DFT results

When an O atom (bonded to 2 In and 2 Zn; 3.51 Å from the defect) at an O vacancy holding one H (charge -1; as H on metal; the missing O was bonded to 5 Zn; nearest metals Zn at 1.8 Å, Zn at 1.9 Å, Zn at 2.1 Å, Zn at 2.2 Å and Zn at 2.3 Å) in amorphous In-Zn oxide (In:Zn = 1:2) is calculated with r2SCAN (remark: not checked against measurements; a learned potential made the glass; it may ionize in a larger cell; metals trap two of the electrons, and in HSE06 such forms are almost never as stable as charge +1; without the cell's charged background, about 0.2 eV higher per unit of positive charge; with the core hole its sign may differ), the initial-state ΔBE(O 1s) vs. the O mean in the defect-free film is -0.08 eV and the initial-state chemical shift of the O 1s XPS binding energy from the same atom's defect-free value is -0.19 eV.
When an O atom (bonded to 1 Ga and 3 Zn; to 1 Ga and 2 Zn without the defect; 3.58 Å from the defect) at an O vacancy holding one H (charge -1; as H on metal; the missing O was bonded to 2 Ga and 1 Zn; nearest metals Zn at 1.8 Å, Ga at 1.9 Å, Ga at 2.1 Å, Zn at 2.7 Å and Ga at 3.4 Å) in amorphous Ga-Zn-O with Ga:Zn = 1:2 is calculated with r2SCAN (remark: not checked against measurements; a learned potential made the glass; metals trap two of the electrons, and in HSE06 such forms are almost never as stable as charge +1; without the cell's charged background, about 0.2 eV higher per unit of positive charge; with the core hole its sign may differ), the initial-state ΔBE(O 1s) vs. the O mean in the defect-free film is 0.16 eV and the initial-state chemical shift of the O 1s XPS binding energy from the same atom's defect-free value is 0.19 eV.
When an O atom (bonded to 3 Ga; 2.91 Å from the defect) at an O vacancy holding one H (charge -1; as H on metal; the missing O was bonded to 1 In and 2 Ga; nearest metals Ga at 1.3 Å, Ga at 1.8 Å, In at 2.4 Å, Ga at 3.1 Å and Ga at 3.6 Å) in amorphous In-Ga-O with In:Ga = 1:5 is calculated with r2SCAN (remark: not checked against measurements; a learned potential made the glass; the structure isn't a minimum in HSE06; it may ionize in a larger cell; metals trap two of the electrons, and in HSE06 such forms are almost never as stable as charge +1; without the cell's charged background, about 0.2 eV higher per unit of positive charge; with the core hole its sign may differ), the initial-state ΔBE(O 1s) vs. the O mean in the defect-free film is -0.14 eV and the initial-state chemical shift of the O 1s XPS binding energy from the same atom's defect-free value is -0.42 eV.
When an O atom (bonded to 3 In; to 4 In without the defect; 2.79 Å from the defect) at an O vacancy holding one H (charge +1; as H on metal; the missing O was bonded to 4 In; nearest metals In at 2.0 Å, In at 2.3 Å, In at 2.5 Å, In at 2.9 Å and Zn at 3.4 Å) in amorphous In-Zn oxide (In:Zn = 5:1) is calculated with r2SCAN (remark: not checked against measurements; a learned potential made the glass; without the cell's charged background, about 0.2 eV higher per unit of positive charge; with the core hole its sign may differ), the initial-state ΔBE(O 1s) vs. the O mean in the defect-free film is 0.18 eV and the initial-state chemical shift of the O 1s XPS binding energy from the same atom's defect-free value is -0.17 eV.
When an O atom (bonded to 2 Ga and 1 Zn; 2.61 Å from the defect) at an O vacancy holding two H (charge +2; as one H on metal and a hydroxyl; the missing O was bonded to 2 Ga and 2 Zn; nearest metals Ga at 1.7 Å, Ga at 2.3 Å, Zn at 2.4 Å, Zn at 2.5 Å and Ga at 3.5 Å) in amorphous Ga-Zn-O with Ga:Zn = 2:1 is calculated with r2SCAN (remark: not checked against measurements; a learned potential made the glass; without the cell's charged background, about 0.2 eV higher per unit of positive charge; with the core hole its sign may differ), the initial-state ΔBE(O 1s) vs. the O mean in the defect-free film is 0.51 eV and the initial-state chemical shift of the O 1s XPS binding energy from the same atom's defect-free value is 0.26 eV.
We ran r2SCAN on an O atom (bonded to 2 In and 2 Ga; 2.99 Å from the defect) at an O vacancy holding two H (charge 0; as two H on metals; the missing O was bonded to 1 In, 1 Ga and 2 Zn; nearest metals Zn at 1.9 Å, Zn at 2.0 Å, In at 2.2 Å, Ga at 2.3 Å and Ga at 3.6 Å) in amorphous In-Ga-Zn oxide (In:Ga:Zn = 1:4:1) (remark: not checked against measurements; a learned potential made the glass; includes a lasting rearrangement of the glass; with the core hole its sign may differ) and found that its initial-state ΔBE(O 1s) vs. the O mean in the defect-free film is 0.47 eV and its initial-state chemical shift of the O 1s XPS binding energy from the same atom's defect-free value is 0.08 eV.
We ran r2SCAN on an O atom (bonded to 4 In; 3.57 Å from the defect) at an O vacancy holding one H (charge -1; as H on metal; the missing O was bonded to 3 In and 1 Zn; nearest metals In at 2.0 Å, In at 2.0 Å, Zn at 2.3 Å, In at 2.5 Å and In at 3.7 Å) in a-In–Ga–Zn–O with cation ratio In:Ga:Zn = 5:1:3 (remark: not checked against measurements; a learned potential made the glass; it may ionize in a larger cell; metals trap two of the electrons, and in HSE06 such forms are almost never as stable as charge +1; without the cell's charged background, about 0.2 eV higher per unit of positive charge; with the core hole its sign may differ) and found that its initial-state ΔBE(O 1s) vs. the O mean in the defect-free film is 0.00 eV and its initial-state chemical shift of the O 1s XPS binding energy from the same atom's defect-free value is -0.06 eV.
When an O atom (bonded to 4 Zn; 2.95 Å from the defect) at an O vacancy holding one H (charge +1; as H on metal; the missing O was bonded to 1 In and 3 Zn; nearest metals Zn at 1.7 Å, Zn at 2.2 Å, In at 2.2 Å, Zn at 2.5 Å and Zn at 3.2 Å) in amorphous In-Zn-O with In:Zn = 1:3 is calculated with r2SCAN (remark: not checked against measurements; a learned potential made the glass; without the cell's charged background, about 0.2 eV higher per unit of positive charge; with the core hole its sign may differ), the initial-state ΔBE(O 1s) vs. the O mean in the defect-free film is -0.10 eV and the initial-state chemical shift of the O 1s XPS binding energy from the same atom's defect-free value is 0.18 eV.
We ran r2SCAN on an O atom (bonded to 2 Ga and 1 Zn; 3.84 Å from the defect) at interstitial H (charge +1; as a hydroxyl; nearest metals Ga at 2.4 Å, Ga at 2.4 Å, Ga at 2.8 Å, Zn at 2.9 Å and Ga at 3.0 Å) in amorphous Ga-Zn-O with Ga:Zn = 5:1 (remark: not checked against measurements; a learned potential made the glass; without the cell's charged background, about 0.2 eV higher per unit of positive charge; with the core hole its sign may differ) and found that its initial-state ΔBE(O 1s) vs. the O mean in the defect-free film is -0.35 eV and its initial-state chemical shift of the O 1s XPS binding energy from the same atom's defect-free value is 0.00 eV.
We ran r2SCAN on an O atom (bonded to 2 Ga and 1 Zn; 3.67 Å from the defect) at interstitial H (charge +1; as a hydroxyl; nearest metals Ga at 2.4 Å, Zn at 2.5 Å, Ga at 2.6 Å, Zn at 3.1 Å and Zn at 3.1 Å) in amorphous Ga-Zn-O with Ga:Zn = 1:1 (remark: not checked against measurements; a learned potential made the glass; includes a lasting rearrangement of the glass; without the cell's charged background, about 0.2 eV higher per unit of positive charge; with the core hole its sign may differ) and found that its initial-state ΔBE(O 1s) vs. the O mean in the defect-free film is 0.43 eV and its initial-state chemical shift of the O 1s XPS binding energy from the same atom's defect-free value is 0.11 eV.
When an O atom (bonded to 3 In and 1 Zn; 2.74 Å from the defect) at an O vacancy (charge +2; the missing O was bonded to 2 In and 1 Zn; nearest metals Zn at 1.5 Å, In at 2.1 Å, Zn at 2.7 Å, In at 2.9 Å and Zn at 3.1 Å) in amorphous In-Zn-O with In:Zn = 2:1 is calculated with r2SCAN (remark: not checked against measurements; a learned potential made the glass; without the cell's charged background, about 0.2 eV higher per unit of positive charge; with the core hole its sign may differ), the initial-state ΔBE(O 1s) vs. the O mean in the defect-free film is 0.20 eV and the initial-state chemical shift of the O 1s XPS binding energy from the same atom's defect-free value is -0.02 eV.
When an O atom (bonded to 2 In and 1 Zn; 3.49 Å from the defect) at interstitial H (charge -1; as H on metal; nearest metals Zn at 1.6 Å, Zn at 1.6 Å, In at 2.9 Å, In at 2.9 Å and In at 3.2 Å) in amorphous In-Zn-O with In:Zn = 1:1 is calculated with r2SCAN (remark: not checked against measurements; a learned potential made the glass; usually not the lowest form at this charge; includes a lasting rearrangement of the glass; without the cell's charged background, about 0.2 eV higher per unit of positive charge; with the core hole its sign may differ), the initial-state ΔBE(O 1s) vs. the O mean in the defect-free film is -0.21 eV and the initial-state chemical shift of the O 1s XPS binding energy from the same atom's defect-free value is 0.17 eV.
We ran r2SCAN on an O atom (bonded to 1 In and 2 Ga; 2.71 Å from the defect) at an O vacancy holding one H (charge -1; as H on metal; the missing O was bonded to 1 In and 2 Ga; nearest metals Ga at 1.7 Å, Ga at 1.9 Å, In at 1.9 Å, In at 3.2 Å and In at 3.3 Å) in amorphous In-Ga-O with In:Ga = 2:1 (remark: not checked against measurements; a learned potential made the glass; it may ionize in a larger cell; metals trap two of the electrons, and in HSE06 such forms are almost never as stable as charge +1; without the cell's charged background, about 0.2 eV higher per unit of positive charge; with the core hole its sign may differ) and found that its initial-state ΔBE(O 1s) vs. the O mean in the defect-free film is 0.03 eV and its initial-state chemical shift of the O 1s XPS binding energy from the same atom's defect-free value is 0.30 eV.
We ran r2SCAN on an O atom (bonded to 2 In and 2 Ga; 3.26 Å from the defect) at an O vacancy (charge 0; the missing O was bonded to 2 In and 1 Ga; nearest metals In at 1.6 Å, Ga at 1.6 Å, In at 2.3 Å, In at 3.2 Å and Ga at 3.5 Å) in amorphous In-Ga-O with In:Ga = 3:1 (remark: not checked against measurements; a learned potential made the glass; with the core hole its sign may differ) and found that its initial-state ΔBE(O 1s) vs. the O mean in the defect-free film is 0.30 eV and its initial-state chemical shift of the O 1s XPS binding energy from the same atom's defect-free value is -0.06 eV.
We ran r2SCAN on an O atom (bonded to 2 Ga and 1 Zn; 3.20 Å from the defect) at interstitial H (charge -1; as a hydroxyl; nearest metals Ga at 2.3 Å, Ga at 2.6 Å, Zn at 2.6 Å, Ga at 2.7 Å and In at 2.9 Å) in a-In–Ga–Zn–O with cation ratio In:Ga:Zn = 3:2:1 (remark: not checked against measurements; a learned potential made the glass; it may ionize in a larger cell; metals trap two of the electrons, and in HSE06 such forms are almost never as stable as charge +1; without the cell's charged background, about 0.2 eV higher per unit of positive charge; with the core hole its sign may differ) and found that its initial-state ΔBE(O 1s) vs. the O mean in the defect-free film is 0.56 eV and its initial-state chemical shift of the O 1s XPS binding energy from the same atom's defect-free value is 0.10 eV.
We ran r2SCAN on an O atom (bonded to 2 Ga and 1 Zn; 2.38 Å from the defect) at an O vacancy (charge 0; the missing O was bonded to 2 In and 1 Ga; nearest metals Ga at 1.5 Å, In at 2.4 Å, In at 2.5 Å, Zn at 2.9 Å and Ga at 2.9 Å) in a-In–Ga–Zn–O with cation ratio In:Ga:Zn = 2:3:1 (remark: not checked against measurements; a learned potential made the glass; with the core hole its sign may differ) and found that its initial-state ΔBE(O 1s) vs. the O mean in the defect-free film is -0.07 eV and its initial-state chemical shift of the O 1s XPS binding energy from the same atom's defect-free value is -0.02 eV.